Computed values

Compound  Case  Method  Remark  Result
the reaction Cu(dmap)* → Cu(CH3N(CH3)CH2C(CH3)O)* + H* on Al/Cu-terminated θ-CuAl2(101)  dmap: 1-dimethylamino-2-propoxide  r2SCAN+rVV10//rev-vdW-DF2  the same calculation in rev-vdW-DF2 missed its lab check; the barrier may be too low, as DFT didn't follow the whole path  activation barrier relative to the adsorbed reactant 1.82 eV
GaSb:Al (F-43m, N_Al = 5.5×10²⁰ cm⁻³, 3.12% of Ga sites)  periodic doping, neutral charge state, lattice vectors held at pristine r2SCAN+rVV10 values, SOC off  LAK on r2SCAN geometries  the same calculation in HSE06 missed its lab check  theoretical doping-induced band gap change between the host-like band edges 0.046 eV